First-principles data

HSE06 gives cubic Cs$_{2}$ThCl$_{6}$ (#225) a calculated band gap of 6.62 eV.
HSE06 gives orthorhombic LaNi$_{2}$Ge (#63) (biaxial ε$_{∥}$ = +1.6%, (001) plane) a calculated band gap of 0.00 eV.
vdW-DF-C09 gives Pd2AgAuZn (Cmcm) a calculated band gap of 0.00 eV.
HSE06 predicts that Mo3Pt5 (Pmm2) (+3.6% uniaxial strain along [100], other dimensions held) has a calculated band gap of 0.00 eV.
r2SCAN0 gives InNiF3 (Pm-3m) a calculated band gap of 4.29 eV.
HSE06 predicts that orthorhombic ZnGaSnBi$_{3}$ (#44) (applied [001]–[100] shear of +6.75%) has a calculated band gap of 0.00 eV.
PBEsol predicts that rhombohedral IrCu$_{6}$ (#166) ([0001] axis strained uniaxially by -0.5%) has a calculated band gap of 0.00 eV.
r2SCAN+D3(BJ) predicts that triclinic C$_{14}$H$_{16}$Cu$_{2}$N$_{8}$S$_{4}$ (#2) has a calculated band gap of 0.82 eV.
rev-vdW-DF2 gives tetragonal ordered LiMg$_{0.5}$Hg$_{0.5}$F$_{3}$ (#123) a calculated band gap of 0.17 eV.
SOGGA11-X predicts that Mg3Hg2STe4 (R3m) (+3% uniaxial strain along [1-100], other dimensions held) has a calculated band gap of 2.79 eV.
r2SCAN gives tetragonal ZrNbPt$_{12}$Sb$_{2}$ (#139) a calculated band gap of 0.00 eV.
HSE06 gives ScPd6Te (P4/mmm) a calculated band gap of 0.00 eV.
HISS gives hexagonal Mn$_{2}$N (#194) a calculated band gap of 0.00 eV.
HSE06 gives orthorhombic PbMn$_{2}$STe$_{2}$ (#44) (remark: not the ground state) a calculated band gap of 1.28 eV.
HSE06 gives tetragonal ordered Cd$_{0.2}$Zn$_{0.8}$O (#139) a calculated band gap of 1.46 eV.
HSE06 predicts that rhombohedral ordered Sn$_{0.4}$Si$_{0.2}$Ge$_{0.4}$ (#160) (remark: doubtful) has a calculated band gap of 0.32 eV.
vdW-DF gives CrAs2 (P-6m2) a calculated band gap of 0.00 eV.
r2SCAN predicts that trigonal TaNb$_{2}$SiC$_{4}$ (#156) (P3m1-type order, 40% pairs of dissimilar atoms) has a calculated band gap of 0.00 eV.
HSE06 predicts that orthorhombic Ba$_{2}$SrCaP$_{2}$O (#63) has a calculated band gap of 1.24 eV.
OFR2 gives tetragonal ordered Ni$_{3}$Si$_{0.5}$Ge$_{0.5}$ (#123) ([100] axis strained uniaxially by +2%) a calculated band gap of 0.00 eV.
HSE06 gives YCo2P2 (P4/nmm) a calculated band gap of 0.00 eV.
HSE06+D3(BJ) predicts that rhombohedral Pt$_{3}$PdSe$_{8}$ (#166) (applied [11$\bar{2}$0]–[0001] shear of +5.4%) has a calculated band gap of 0.00 eV.
PBEsol+D3(BJ) predicts that triclinic C$_{4}$H$_{5}$N$_{3}$O$_{2}$ (#1) ([100] axis strained by +3%, remaining dimensions unchanged) has a calculated band gap of 2.52 eV.
HSE06+D3(BJ) predicts that C12H11Cl3CoN6 (P-1) (at 0.5 GPa) has a calculated band gap of 3.73 eV.